When Al<sub>2</sub>Ni [Immm] is calculated with PBE, the cell length a is 3.159 Å, the b is 3.210 Å, the lattice parameter c is 7.997 Å, the theoretical density is 4.614 g cm⁻³ and the mean nearest-neighbour (NN) spacing is 2.550 Å.
We ran PET-OMAD-S (machine-learned potential) on In<sub>4</sub>PAs<sub>2</sub>Sb [I-42m] and found that its volume is 29 Å3/atom.
When ordered Sn<sub>0.125</sub>Si<sub>0.875</sub> [P3m1] (-2% biaxial strain in the (0001) plane) is calculated with PET-MAD-S 1.6 (machine-learned potential), the volume is 21 Å3/atom.
When Sc2InAl2N5 [R-3m] (+4.5% biaxial strain in the (0001) plane) is calculated with PBEsol, the relative change in the (0001) interplanar spacing is -1.799 %.